Computed values

According to LAK on r2SCAN geometries, an O atom (bonded to 1 In, 1 Ga and 2 Zn; 3.17 Å from the defect) at interstitial H (charge -1; as a hydroxyl; nearest metals In at 2.5 Å, Zn at 2.6 Å, In at 2.6 Å, Ga at 2.8 Å and Zn at 2.8 Å) in melt-quenched amorphous InGaZnO₄ (quench rate 3 K/ps) (remark: such values missed their lab check; a learned potential made the glass; it may ionize in a larger cell; metals trap two of the electrons, and in HSE06 such forms are almost never as stable as charge +1) has a quadrupole coupling C_Q of ¹⁷O of 2.29 MHz.